Computed values

Within AM05, Ga3CuSc2 (space group P3m1) is found to have an E_f of -0.6 eV/atom. AlScO3 (space group P2_1/m) was studied in LDA, where its E_f equals -3.6 eV/atom. Within AM05, NbAs (space group Cmcm) (remark: doubtful: it includes the strain energy of another functional's geometry) is found to have an E_f of -0.7 eV/atom. OsV3Hf2 (space group R-3m) was studied in RPA@r2SCAN, where its E_f equals -0.3 eV/atom. Al4CoRu2 (space group P4/mmm) was studied in r2SCAN-L, where its E_f equals -0.6 eV/atom. Within MACE-MPA-0 (machine-learned potential), Pb4Sn4SeTe7 (space group R3m) is found to have an E_f of -0.4 eV/atom. Within TM, Cu2SrPF8 (space group P-1) (remark: doubtful: it includes the strain energy of another functional's geometry) is found to have an E_f of -2.1 eV/atom. Within PET-OMat-S (machine-learned potential), Pt6TiHf3 (space group Amm2) is found to have an E_f of -1.1 eV/atom. Within LAK, AlAgSe2 (space group P4_2/m) is found to have an E_f of -0.7 eV/atom. NaCl-type CdSe was studied in LDA, where its E_f equals -0.5 eV/atom. Experimentally, CdSe (P63mc) has a formation enthalpy of -32.6 kcal/mol (300 K). Within RPA@r2SCAN, NbNi2Al (space group P4/mmm) is found to have an E_f of -0.4 eV/atom. Within GGA-PBEsol, Ni9CoPt2 (space group P4/mmm) is found to have an E_f of 0.0 eV/atom. Al2GaInN3P (space group Imm2) was studied in r²SCAN, where its E_f equals -0.7 eV/atom. SnCo2La2 (space group R-3m) was studied in r2SCAN+rVV10, where its E_f equals 0.0 eV/atom. Al2Fe5C3 (space group R-3m) was studied in r²SCAN, where its E_f equals 0.2 eV/atom. Within GGA-PBEsol, Ni3Fe2Co3 (space group Pm) (remark: doubtful: the run may have ended in a false, metastable or unconverged electronic or spin state) is found to have an E_f of 0.0 eV/atom.